Computed values

formula & space group & case & measured & method & remark & result \\
\hline
TiO2 & P3221 & - & TiO2 (anatase, I41/amd): hole mass 0.8 m_e & GFN1-xTB (tight binding) & - & harmonic mean of the directional hole effective masses 2.647 m_0 \\
cerium barium tin oxide Ce$_{2}$BaSnO$_{6}$ & No. 146 & - & - & DFT (PBEsol) & doubtful & harmonic mean of the directional hole effective masses 1.679 m_0 \\
W$_{4}$SSe$_{6}$Te & No. 8 & (100)-plane biaxial strain: -1.5% & - & rev-vdW-DF2 & - & harmonic mean of the directional hole effective masses 1.155 m_0; energy difference ΔE with respect to the unstrained lattice 6.745 meV/atom; mean in-plane normal stress in the tension-positive convention -3.453 GPa \\
GeSi2 & Cm & +1.5% uniaxial strain along [001] & - & GFN1-xTB (tight binding) & doubtful: the gap is so narrow that the bands may be inverted & harmonic mean of the directional hole effective masses 0.261 m_0 \\